hydroxylated hexagonal La2O3(0001), with 10.0 OH per nm², surface O atom (bonded to H and La, and to Hf of the adsorbate; donating an H bond to O; 0.2 Å above the adsorbate-free surface's top heavy atom) beside the adsorbed product of the step O-Hf(C5H5)(NMe2)2* + H2O → O-Hf(C5H5)(NMe2)(OH)* + HNMe2 (earlier: HfCp(NMe2)3 binds at O-H and loses NMe2 as HNMe2), coverage 0.83 per nm² by HSE06 ΔSCF on r2SCAN+rVV10 geometries (remark: its lab check passed, but had no case like this; one of several forms of this termination; the surface is metastable, as it has a lower form; the product may have lower forms; a little less sure, as it converged slowly) => E_B(O 1s) (adsorbate-free surface E_vac = 0, calibrated to one experimental line) 534.42 eV
a-HfO₂ with OH coverage of 6.7 nm⁻², surface O atom (bonded to 2 Hf, and to Si of the adsorbate; 1.3 Å below the adsorbate-free surface's top heavy atom) beside intact adsorbed SiMeCl3, at a coverage of 0.84/nm² by HSE06 ΔSCF on r2SCAN+rVV10 geometries (remark: its lab check passed, but had no case like this; one small patch, and a learned potential made the glass; at best metastable, as a reacted form is lower; a bond of the surface opens) => E_B(O 1s) (adsorbate-free surface E_vac = 0, calibrated to one experimental line) 535.88 eV, E_B(O 1s) − E_B(substrate O 1s) 1.53 eV
Pt(111) with a quarter monolayer of O adsorbed at fcc hollows in a (2×2) pattern, O atom (in C9H9O3Ru; bonded to C; O-C 1.17 Å; one of 2 alike) of the adsorbed product of the step Ru(dmbd)(CO)3 → C9H9O3Ru* + H* (Ru(dmbd)(CO)3 dissociates at a C-H bond of one of the diene's methyls; dmbd = 2,3-dimethylbutadiene), at a coverage of 0.94/nm² by PBEsol ΔSCF on r2SCAN+rVV10 geometries (remark: its lab check passed, but had no case like this; the program warned about the relaxation's electronic state; the product may have lower forms) => O 1s core-level binding energy (CLBE, Fermi-level reference, aligned to one measured peak) 531.08 eV
α-cristobalite SiO2(101) with 4.9 single silanols per nm², O atom (bonded to C and Al; accepting an H bond from O; one of 2 alike) of intact adsorbed Al(OEt)3, coverage 0.61 per nm² by HSE06 ΔSCF on r2SCAN+rVV10 geometries (remark: its lab check passed, but had no case like this) => E_B(O 1s) (adsorbate-free surface E_vac = 0, calibrated to one experimental line) 536.74 eV, E_B(O 1s) − E_B(substrate O 1s) -1.21 eV
pristine W(110), O atom (in C5H7CuO2; bonded to C and Cu) of the adsorbed product of the step Cu(acac)2 → Cu(acac)* + acac*, at a coverage of 0.88/nm² by PBEsol ΔSCF on r2SCAN+rVV10 geometries (remark: its lab check passed, but had no case like this; the product may have lower forms) => O 1s core-level binding energy (CLBE, Fermi-level reference, aligned to one measured peak) 531.37 eV
hydroxylated α-Al₂O₃(0001) surface with 15.3 bridging OH groups per nm², surface O atom (bonded to H and 2 Al, and to Al of the adsorbate; donating 2 H bonds to O; level with the adsorbate-free surface's top heavy atom; one of 2 alike) beside the adsorbed product of the step O-AlMe2* → O-Al(CH2)* + CH4 (earlier: AlMe3 monomer binds at O-H and loses Me as CH4), at a coverage of 0.73/nm² by r2SCAN ΔSCF on r2SCAN+rVV10 geometries (remark: its lab check passed, but had no case like this; the product may have lower forms) => E_B(O 1s) (adsorbate-free surface E_vac = 0, calibrated to one experimental line) 536.07 eV, E_B(O 1s) − E_B(substrate O 1s) 1.83 eV, O 1s initial-state shift vs. the substrate line 1.18 eV, ΔBE_final(O 1s) vs. substrate peak 0.65 eV